Task: estimate the PET-MAD-S 1.6 (machine-learned potential) result for a neutral Cd$_\text{Be}$ center (site 1 of 2) in Cd$_{2}$Be$_{2}$S$_{3}$Te [P3m1] (32-atom cell, μ$_{i}$ = μ$_{i}$(pure element)).
Answer: defect formation energy 0.19 eV

Q: What does DFT-LDA give for a neutral S$_\text{Se}$ center in a sheet of Ge$_{2}$SSe (36-atom cell, μ$_{i}$ = μ$_{i}$(pure element))?
A: The defect formation energy is -0.38 eV.

Task: estimate the DFT-LDA result for a neutral Al vacancy in LiPtAl2 [Fm-3m] (32-atom cell, from the pure elements) (remark: doubtful: it includes the strain energy of another functional's geometry).
Answer: defect formation energy 1.76 eV

Task: estimate the DFT (PBEsol) result for a neutral V$_\text{Ba}$ center in melilite-type Ba$_{2}$ZnGe$_{2}$O$_{7}$ (24-atom cell, μ$_{i}$ = μ$_{i}$(pure element)).
Answer: defect formation energy 9.96 eV

Task: estimate the DFT (PBEsol) result for a neutral V$_\text{N}$ center in ZrTiN$_{2}$ [P$\bar{6}$m2] (36-atom cell, μ$_{i}$ = μ$_{i}$(pure element)).
Answer: defect formation energy 3.18 eV

Task: estimate the MACE-MPA-0 (machine-learned potential) result for a neutral V$_\text{C}$ center in HfTiC$_{2}$ [R$\bar{3}$m] (28-atom cell, μ$_{i}$ = μ$_{i}$(pure element)).
Answer: defect formation energy 0.87 eV

Task: estimate the MACE-MPA-0 (machine-learned potential) result for a neutral N$_\text{i}$ center in Sc$_{2}$In$_{2}$GaN$_{5}$ [R3m] (30-atom cell, μ$_{i}$ = μ$_{i}$(pure element)).
Answer: defect formation energy 2.10 eV

Q: What does DFT (PBEsol) give for a neutral Sn-on-S antisite in a sheet of SnS2 (36-atom cell, Sn-rich)?
A: The defect formation energy is 2.00 eV.

Task: estimate the optB88-vdW result for a neutral V$_\text{Se}$ center in ZrSSe [P$\bar{6}$m2] (24-atom cell, μ$_{i}$ = μ$_{i}$(pure element)) (remark: doubtful: it includes the strain energy of another functional's geometry).
Answer: defect formation energy 2.15 eV

Q: What does DFT-LDA give for a neutral V$_\text{O}$ center (3-fold site) in Zr$_{3}$GeO$_{8}$ [I$\bar{4}$2m] (24-atom cell, μ$_{i}$ = μ$_{i}$(pure element)) (remark: doubtful: it includes the strain energy of another functional's geometry)?
A: The defect formation energy is 6.76 eV.

Q: What does SevenNet-l3i5 (machine-learned potential) give for a neutral F$_\text{i}$ center in Hf$_{3}$GeO$_{8}$ [P$\bar{4}$3m] (24-atom cell, μ$_{i}$ = μ$_{i}$(pure element))?
A: The defect formation energy is 0.67 eV.

Task: estimate the DFT (PBEsol) result for a neutral V$_\text{Ta}$ center in TaSbO$_{5}$ [Amm2] (28-atom cell, μ$_{i}$ = μ$_{i}$(pure element)).
Answer: defect formation energy 17.77 eV

Task: estimate the revTPSS result for a neutral Ba$_\text{i}$ center in Ba$_{3}$Si$_{4}$ [P4$_{2}$/mnm] (28-atom simulation cell, Ba-rich chemical potentials) (remark: doubtful: it includes the strain energy of another functional's geometry).
Answer: defect formation energy 2.08 eV

Task: estimate the DFT (PBEsol) result for a neutral Nb-on-Al antisite in Nb2CuAl [Pmmm] (32-atom cell, from the pure elements).
Answer: defect formation energy 1.13 eV

Q: What does DFT-LDA give for a neutral O$_\text{i}$ center in Mg$_{3}$ZnO$_{4}$ [R$\bar{3}$m] (32-atom cell, μ$_{i}$ = μ$_{i}$(pure element)) (remark: doubtful: it includes the strain energy of another functional's geometry)?
A: The defect formation energy is 1.47 eV.

Q: What does SevenNet-0 (machine-learned potential) give for neutral Ga on the In site in ordered In0.5Ga0.5AlO3 [R3] (40 atoms per supercell, pure elements as reference)?
A: The defect formation energy is -0.82 eV.

Task: estimate the DFT (PBEsol) result for a neutral Ni interstitial in millerite (NiS) [R3m] (30-atom cell, Ni-rich).
Answer: defect formation energy 0.66 eV

Q: What does vdW-DF-C09 give for a neutral Si$_\text{C}$ center (next to 4 Si) in WSiC$_{2}$ [P3m1] (32-atom cell, μ$_{i}$ = μ$_{i}$(pure element)) (remark: doubtful: it includes the strain energy of another functional's geometry)?
A: The defect formation energy is 3.36 eV.

Task: estimate the r2SCAN meta-GGA result for a neutral As$_\text{Pd}$ center in SrPd$_{2}$As$_{2}$ [I4/mmm] (25-atom cell, μ$_{i}$ = μ$_{i}$(pure element)) (remark: doubtful: it includes the strain energy of another functional's geometry).
Answer: defect formation energy 1.96 eV

Q: What does MACE-MPA-0 (machine-learned potential) give for a neutral Ta-on-Mo antisite in TaMoN2 [P-3m1] (36-atom cell, from the pure elements)?
A: The defect formation energy is -1.59 eV.

Q: What does MEAM (force field) give for a neutral V$_\text{Pt}$ center in platinum [R$\bar{3}$m] (+2.4% biaxial (111) strain, 27-atom supercell, elemental reference states)?
A: The defect formation energy is 1.68 eV.
In experiments on Pt (Fm-3m), the vacancy formation energy is 1.51 eV (monovacancy formation enthalpy).

Task: estimate the r2SCAN meta-GGA result for a neutral V$_\text{Ga}$ center (site 4 of 4) in Ga$_{4}$AlPAs$_{4}$ [Cm] (30-atom cell, μ$_{i}$ = μ$_{i}$(pure element)) (remark: doubtful: it includes the strain energy of another functional's geometry).
Answer: defect formation energy 4.39 eV

Q: What does DFT (PBEsol) give for a neutral Cu$_\text{i}$ center in Si$_{6}$C$_{5}$Ge [Cm] (24-atom cell, μ$_{i}$ = μ$_{i}$(pure element)) (remark: doubtful: it includes the strain energy of another functional's geometry)?
A: The defect formation energy is 3.07 eV.

Task: estimate the DFT (PBE) result for a neutral Co$_\text{Mg}$ center in Mg$_{2}$CoO$_{4}$ [Fd$\bar{3}$m] (28-atom cell, μ$_{i}$ = μ$_{i}$(pure element)).
Answer: defect formation energy 2.38 eV